{"compound": "Cu₂AgC₃N₃S₃", "space_group": "Cm, No. 8", "method": "GGA-PBEsol", "effective mass of electrons [m₀]": 0.57}
{"compound": "AlPS₂Se₂", "space_group": "C2, No. 5", "method": "r²SCAN", "effective mass of electrons [m₀]": 0.73}
{"compound": "Zn₃CdS₂Se₂", "space_group": "Cm, No. 8", "method": "r²SCAN", "effective mass of electrons [m₀]": 0.15}
{"compound": "MgZn₂S₃", "space_group": "P3m1, No. 156", "method": "LDA", "effective mass of electrons [m₀]": 0.18}
{"compound": "LiAg₃Sr₄As₄", "space_group": "I-42m, No. 121", "method": "r²SCAN", "effective mass of electrons [m₀]": 0.09}
{"compound": "GaAlIn₃BAs₆", "space_group": "Cm, No. 8", "method": "r2SCAN+D3(BJ)", "remark": "doubtful: the gap is so narrow that the bands may be inverted", "effective mass of electrons [m₀]": 0.07}
{"compound": "AuIrS₂", "space_group": "R-3m, No. 166", "method": "r2SCAN-L", "effective mass of electrons [m₀]": 0.39}
{"compound": "KICl2", "space_group": "P63/mmc", "method": "r2SCAN+SOC", "effective mass of electrons [m₀]": 0.92}
{"compound": "La₂AlInO₆", "space_group": "P2₁/c, No. 14", "method": "r²SCAN", "effective mass of electrons [m₀]": 0.63}
{"compound": "Ti₂Sn₂O₇", "space_group": "C2/m, No. 12", "method": "TM", "effective mass of electrons [m₀]": 0.23}
{"compound": "Cd₂MgS₂Te", "space_group": "Imm2, No. 44", "method": "GGA-PBEsol", "effective mass of electrons [m₀]": 0.14}
{"compound": "K₃Nb₂BiO₉", "space_group": "P-3m1, No. 164", "method": "r²SCAN", "effective mass of electrons [m₀]": 0.36}
{"compound": "Sr₂PbSnO₆", "space_group": "P2₁/c, No. 14", "method": "r²SCAN", "effective mass of electrons [m₀]": 0.49}
{"compound": "MgMn₃SeSTe₂", "space_group": "Pm, No. 6", "method": "r²SCAN", "remark": "not the ground state; doubtful", "effective mass of electrons [m₀]": 2.25}
{"compound": "Ba₃BSbO₃", "space_group": "P6₃/mmc, No. 194", "method": "r²SCAN", "effective mass of electrons [m₀]": 0.89}
{"compound": "Zn₅CdS₄Te₂", "space_group": "Cm, No. 8", "method": "GGA-PBEsol", "effective mass of electrons [m₀]": 0.12}
{"compound": "calcium thioaluminate (CaAl₂S₄)", "space_group": "P-42m, No. 111", "method": "GGA-PBEsol", "effective mass of electrons [m₀]": 0.32}
{"compound": "MgZnGa₄O₈", "space_group": "F-43m, No. 216", "method": "GGA-PBEsol", "effective mass of electrons [m₀]": 0.25}
{"compound": "GaClBrI", "space_group": "P2₁/m, No. 11", "method": "rVV10", "effective mass of electrons [m₀]": 0.45}
{"compound": "RbRhS₂", "space_group": "R3m, No. 160", "method": "vdW-DF2", "effective mass of electrons [m₀]": 0.48}
{"compound": "CaCdHf₂O₆", "space_group": "Imm2, No. 44", "method": "LDA", "effective mass of electrons [m₀]": 0.46}
{"compound": "LiNbRhTl", "space_group": "F-43m", "method": "GGA-PBEsol", "effective mass of electrons [m₀]": 0.34}
{"compound": "Ca2ICl3", "space_group": "Cm", "method": "r2SCAN+D3(BJ)", "remark": "doubtful", "effective mass of electrons [m₀]": 1.28}
{"compound": "Sr₂SbSnAs", "space_group": "P2₁/m, No. 11", "method": "rMS-RPBEl", "effective mass of electrons [m₀]": 0.19}
{"compound": "YTlSnI6", "space_group": "P312", "method": "r²SCAN", "remark": "doubtful", "effective mass of electrons [m₀]": 2.71}
{"compound": "Cs3OI", "space_group": "Pm-3m", "method": "LDA", "remark": "doubtful: the gap is so narrow that the bands may be inverted", "effective mass of electrons [m₀]": 0.28}
{"compound": "CaO₃", "space_group": "Aea2, No. 41", "method": "r²SCAN", "effective mass of electrons [m₀]": 1.41}
{"compound": "Fr₂TlInBr₆", "space_group": "Fm-3m, No. 225", "method": "HSE", "effective mass of electrons [m₀]": 0.32}
{"compound": "BaCa₂Sb₂", "space_group": "P-3m1, No. 164", "method": "EV93", "effective mass of electrons [m₀]": 0.58}
{"compound": "Cu₂Al₂S₃O", "space_group": "Pm, No. 6", "method": "r²SCAN", "effective mass of electrons [m₀]": 0.31}
{"compound": "CsBe4As3", "space_group": "P4/mmm", "method": "GGA-PBEsol", "effective mass of electrons [m₀]": 0.35}
{"compound": "Al₄GaP₃Se₃", "space_group": "Pmm2, No. 25", "method": "GGA-PBEsol", "effective mass of electrons [m₀]": 0.40}